Calculated properties

crystal, case, method, remark, result
amorphous In-Zn-O with In:Zn = 1:1, "In atom (bonded to 5 O; 2.99 Å from the defect) at an O vacancy with one H 2.2 Å away (charge -1; as H on metal; the missing O was bonded to 2 In and 1 Zn; the metals nearest to the vacant site are Zn at 1.7 Å, In at 1.7 Å, In at 1.9 Å, Zn at 3.1 Å and Zn at 3.5 Å)", r²SCAN, "such values missed their lab check, which had only other elements; a learned potential made the glass; it may ionize in a larger cell; metals trap two of the electrons, and in HSE06 such forms are almost never as stable as charge +1", ¹¹⁵In quadrupole coupling C_Q (eQV_zz/h) 140 MHz; electric field gradient asymmetry parameter 0.22
non-crystalline In2O3, "In atom (bonded to 5 O at 2.05 to 2.30 Å), melt-quench model no. 5, without defects", r2SCAN with semicore states, "such values missed their lab check, which had only other elements; a learned potential made the glass", ¹¹⁵In quadrupole coupling C_Q (eQV_zz/h) 272 MHz
amorphous InGaZnO_x (In/Ga/Zn molar ratio 3/2/1), "In atom (bonded to 6 O at 2.07 to 2.54 Å), melt-quench model no. 4, without defects", LAK on r2SCAN geometries, "such values missed their lab check, which had only other elements; a learned potential made the glass", ¹¹⁵In quadrupole coupling C_Q (eQV_zz/h) -184 MHz
amorphous In-Ga-Zn oxide (In:Ga:Zn = 2:1:3), "In atom (neighbours O at 2.08, 2.08, 2.15, 2.23 and 2.25 Å; nearest metal Ga at 2.91 Å; 2.35 Å from the defect) at an O vacancy (charge +2; the missing O was bonded to 2 In and 1 Zn; nearest metals In at 2.3 Å, In at 2.5 Å, Zn at 2.8 Å, Ga at 2.9 Å and Ga at 3.0 Å)", r²SCAN, "such values missed their lab check, which had only other elements; a learned potential made the glass", ¹¹⁵In quadrupole coupling C_Q (eQV_zz/h) -237 MHz; electric field gradient asymmetry parameter 0.31
amorphous In-Zn-O with In:Zn = 5:1, "In atom (bonded to 5 O at 2.08 to 2.18 Å), melt-quench model no. 6, without defects", r2SCAN with semicore states, "such values missed their lab check, which had only other elements; a learned potential made the glass", ¹¹⁵In quadrupole coupling C_Q (eQV_zz/h) 238 MHz
amorphous InGaZnO_x (In/Ga/Zn molar ratio 5/1/6), "In atom (bonded to 5 O and 1 H; to 6 O without the defect; 1.81 Å from the defect) at an O vacancy holding one H (charge -1; as H on metal; the missing O was bonded to 2 In and 2 Zn; nearest metals Zn at 2.0 Å, In at 2.0 Å, Zn at 2.2 Å, In at 2.4 Å and Zn at 3.1 Å)", LAK on r2SCAN geometries, "such values missed their lab check, which had only other elements; a learned potential made the glass; it may ionize in a larger cell; metals trap two of the electrons, and in HSE06 such forms are almost never as stable as charge +1", ¹¹⁵In quadrupole coupling C_Q (eQV_zz/h) -322 MHz
amorphous In-Ga-O with In:Ga = 1:1, "In atom (bonded to 6 O; 3.24 Å from the defect) at interstitial H (charge -1; as a hydroxyl; nearest metals Ga at 2.4 Å, In at 2.5 Å, In at 2.6 Å, Ga at 3.1 Å and In at 3.2 Å)", LAK on r2SCAN geometries, "such values missed their lab check, which had only other elements; a learned potential made the glass; metals trap two of the electrons, and in HSE06 such forms are almost never as stable as charge +1; includes a lasting rearrangement of the glass", ¹¹⁵In quadrupole coupling C_Q (eQV_zz/h) 296 MHz
amorphous InGaZnO_x (In/Ga/Zn molar ratio 10/1/1), "In atom (bonded to 5 O; 3.13 Å from the defect) at interstitial H (charge -1; as a hydroxyl; nearest metals In at 2.6 Å, In at 2.6 Å, In at 2.7 Å, In at 2.8 Å and In at 3.1 Å)", r²SCAN, "such values missed their lab check, which had only other elements; a learned potential made the glass; it may ionize in a larger cell; metals trap two of the electrons, and in HSE06 such forms are almost never as stable as charge +1", ¹¹⁵In quadrupole coupling C_Q (eQV_zz/h) -232 MHz; electric field gradient asymmetry parameter 0.70